First-principles data

| formula | case | functional | remark | result |
|---|---|---|---|---|
| amorphous In-Ga oxide (In:Ga = 3:1) | O atom (bonded to 3 In and 1 Ga; 3.93 Å from the defect) at interstitial H (charge +1; as a hydroxyl; nearest metals Ga at 2.5 Å, In at 2.5 Å, In at 2.6 Å, In at 2.6 Å and In at 3.1 Å) | LAK on r2SCAN geometries | such values missed their lab check; a learned potential made the glass | NQCC C_Q for ¹⁷O -2.48 MHz |
| clean Si-Co-Si trilayer-terminated CoSi2(111) | C atom (bonded to 3 H and Al) of intact adsorbed AlMeCl2, coverage = 0.91/nm2 | r2SCAN ΔSCF on r2SCAN+rVV10 geometries | not checked against measurements; at best metastable, as a reacted form is lower | core-level C 1s binding-energy shift (relative to C bonded to 3 H and Al in gaseous AlMeCl2, after adding the adsorbate-free surface's work function) -2.05 eV; initial-state part of the C 1s shift (relative to C bonded to 3 H and Al in gaseous AlMeCl2, after adding the adsorbate-free surface's work function) -0.14 eV; final-state (screening) part of the C 1s shift (relative to C bonded to 3 H and Al in gaseous AlMeCl2, after adding the adsorbate-free surface's work function) -1.91 eV |
| α-cristobalite SiO2(101) with 4.9 single silanols per nm² | band of the bend of OH bonded to Si (mixed with the Si-O stretch of OH bonded to Si; the higher in wavenumber of 2 such; one mode per cell) at the reacting site after the step O-HfCl3* + HCOOH → O-HfCl2(O2CH)* + HCl (earlier: HfCl4 binds at O-H and loses Cl as HCl), 1.6 nm² cell | PBEsol | not checked against measurements; another conformer than in r2SCAN+rVV10; the product may have lower forms; rough, from few k-points | in-plane IR intensity per cell (x + y) 41 km/mol |
| monoclinic HfO2 | W–Ba defect pair (WHf–BaHf), charge -2, spin 1, about C1 symmetry, nucleus: Hf with 7 O at 1.93 to 2.48 Å, 3.53 Å from the atom with the most spin | PBEsol on HSE06 geometries | - | Voronoi spin population of the atom 0.027 electrons |